- C in Fd-3m, Ti on C's site, charge -1, spin 1/2, about D2d symmetry, nucleus: C with 4 C at 1.54 Å, 4.36 Å from the atom with the most spin, mean of 8 alike: DD-PBE0 on HSE06 geometries isotropic ¹³C hyperfine coupling constant 2.27 MHz, ¹³C anisotropic hyperfine parameter b (A∥ = a + 2b) 0.28 MHz, Voronoi spin population of the atom 0.001 electrons
- 3C-silicon carbide in F-43m, No. 216, H interstitial neighboring a vacant C site, 3C polytype, charge 0, spin 1/2, about C2v symmetry, nucleus: C with 4 Si at 1.89 Å, 1.89 Å from the atom with the most spin, mean of 2 alike: HSE06 isotropic ¹³C hyperfine coupling constant 26.5 MHz, ¹³C anisotropic hyperfine parameter b (A∥ = a + 2b) 4.61 MHz, Voronoi spin population of the atom 0.051 electrons, Ns↑ − Ns↓ in the atom's PAW sphere 0.004 electrons, p-orbital spin population in the atom's PAW sphere 0.022 electrons